Calculated properties

optB88-vdW gives IrSr [Pnma, orthorhombic] (remark: doubtful: it includes the strain energy of another functional's geometry) a formation energy of -0.33 eV per atom. PET-OMat-S (machine-learned potential) gives Al5MgSc4 [P4/mmm, tetragonal] a volume of 19.4 Å³ per atom. r2SCAN meta-GGA gives the (100) surface of CuNb6Ni [I4/mmm, tetragonal] (4.6 Å slab) a mean distance to the nearest neighbour of 2.574 Å, a distance between the film's outermost nuclei of 2.362 Å and a shortest distance between two atoms of 2.481 Å. PBEsol+U predicts that the (11-20) surface of Hg2Zn3Se2Te3 [R3m] (6.5 Å film) (remark: doubtful: it includes the strain energy of another functional's geometry) has a surface energy of 0.30 J/m². PBEsol+DMFT predicts that substitutional Mo on the Cr site (Mo_Cr) in cubic Laves phase Cr2Ta (substituted fraction x = 1/16) has a largest lasting moment of a d shell in the paramagnet of 0.234 μB and a largest instantaneous moment of a d shell of 1.976 μB. r2SCAN meta-GGA predicts that S substituting for Te (next to 1 Ti and 2 Zr) in ZrTiTe4 [P2/m] (1 in 16) (remark: doubtful: it includes the strain energy of another functional's geometry) has a substitution energy of -1.05 eV. DFT (PBEsol) predicts that AgAs2 [P21/c, monoclinic] has an electron effective mass of 0.17 electron masses. r2SCAN meta-GGA predicts that Cu4S6SnZr [Cm, monoclinic] (remark: doubtful: the gap is so narrow that the bands may be inverted) has a hole mass (harmonic mean over directions) of 0.577 m_e. DFT-LDA gives a neutral Zn vacancy (site 3 of 3) in CdZn6S7 [C2] (28-atom cell) a calculated widest gap near the Fermi level of 1.913 eV and a calculated gap between filled and empty levels of 0.000 eV. r²SCAN+rVV10 predicts that the (10-10) surface of NiAs-type palladium monotelluride (7.2 Å slab) (remark: doubtful) has a density of states within about 0.2 eV of the Fermi level of 0.497 states/eV per atom. r²SCAN+SOC gives the (100) surface of BrCl3Cs2Sn [I4mm, tetragonal] (8.2 Å slab) (remark: doubtful: it includes the strain energy of another functional's geometry) a surface energy of 0.13 J/m². HISS gives the (100) surface of MgCd4Se5 [I-4] (9.6 Å film) a calculated smallest direct gap of 2.036 eV. HSE06 hybrid DFT gives neutral Y on the Mg site (Y_Mg) (site 1 of 2) in BiMg2O6Y [R3, rhombohedral] (40-atom simulation cell, with respect to the elemental phases) (remark: doubtful: it includes the strain energy of another functional's geometry) a formation energy of -1.57 eV. rev-vdW-DF2 predicts that substitutional Bi on the Se site (Bi_Se) in Hf2S4Se2Ti [P-3m1, trigonal] (substituted fraction x = 1/8) has a substitution energy of 2.31 eV. HSE06 hybrid DFT gives CdGa2GeO6 [C2/c, monoclinic] (remark: doubtful) a hole mass (harmonic mean over directions) of 8.674 m_e. PBEsol+DMFT predicts that neutral Ru on the Li site (Ru_Li) in LiO6RuSr2 [Fm-3m, cubic] (periodic cell with 40 atoms) has a largest lasting moment of a d shell in the paramagnet of 1.757 μB and a largest instantaneous moment of a d shell of 2.292 μB. r2SCAN meta-GGA gives a (001)-oriented slab of Ni4P2Sr (film thickness ~9 Å, plane indexed on the ordered lattice, Zr replacing the outermost Sr atoms) a work function of 4.52 eV. MGGAC predicts that a free-standing 2D crystal of BiInSb2Te6 [Pm, monoclinic] (2-layer slab) (remark: doubtful) has an electron affinity of 4.77 eV. r2SCAN meta-GGA gives the (11-20) surface of Al4PtRu [R-3m, rhombohedral] (6.2 Å slab) a mean distance to the nearest neighbour of 2.471 Å, a distance between the film's outermost nuclei of 4.296 Å and a shortest distance between two atoms of 2.446 Å. DFT (PBEsol) gives the (110) surface of Al2GeTe [I-42d, tetragonal] (6.3 Å slab) a surface energy of 0.67 J/m². r2SCAN meta-GGA predicts that AgMnO2 [C2/m, monoclinic] (remark: not the ground state) has a largest spin moment on one atom of 3.474 μB. rVV10 gives a sheet of SiSe [Cmc21] (1 layer) an electron affinity of 4.18 eV. LDA (VWN) predicts that the (001) surface of N3Y2Zr2 [C2/m, monoclinic] (11.1 Å slab) has a density of states within about 0.2 eV of the Fermi level of 0.707 states/eV per atom. DFT (PBEsol) predicts that Ga2PoSe4 [I4/m, tetragonal] has a hole mass (harmonic mean over directions) of 0.678 m_e, a shear modulus (Hill average) of 20.40 GPa, a Young's modulus (Hill average) of 46.96 GPa, an elastic constant C11 of 49.76 GPa and an elastic constant C12 of -4.53 GPa.